DFT results

RbLiO(010) surface in Pnma, #62, film 8.7 angstroms in thickness; r2SCAN meta-GGA; CBM depth below vacuum: 1.0 eV
CdZnO2(110) surface in Cmc2_1, #36, film 9.1 angstroms in thickness; BEEF-vdW (remark: doubtful: the cells may differ in a second way, such as a distortion that only some of them made, so their differences needn't come from the stated change); CBM depth below vacuum: 5.2 eV
SrGeSe3 in C2/m, (001) surface, 4.7 Å film; DFT-LDA; CBM depth below vacuum: 3.5 eV
BeGeSb2 in I-42d, (110) surface, 10.3 Å film; GGA-PBEsol; CBM depth below vacuum: 4.5 eV
PrSF in P4/nmm, (100) surface, 3.9 Å film; r2SCAN meta-GGA; CBM depth below vacuum: 4.6 eV
MgCdZnS3(10-10) surface in P6_3mc, #186, film 3.4 angstroms in thickness; HSE03; CBM depth below vacuum: 3.3 eV
TlO3Cl in R3m, (11-20) surface, 11.9 Å film; GGA-PBEsol; CBM depth below vacuum: 2.5 eV
SrTa2O6(11-20) surface in P-31m, #162, film 10.6 angstroms in thickness; r2SCAN+rVV10; CBM depth below vacuum: 3.3 eV
Sn2GeSi in P-3m1, (10-10) surface, 3.7 Å film, hydrogen-capped; DFT-LDA; CBM depth below vacuum: 4.0 eV
LaSe2 in P21/c, (001) surface, 8.4 Å film; GGA-PBEsol; CBM depth below vacuum: 3.7 eV
In3GaAs4(11-20) surface in P3m1, #156, film 10.5 angstroms in thickness; HISS+SOC; CBM depth below vacuum: 3.9 eV
Nb4GeSe8(001) surface in F-43m, #216, film 10.4 angstroms in thickness; HSE12; CBM depth below vacuum: 4.4 eV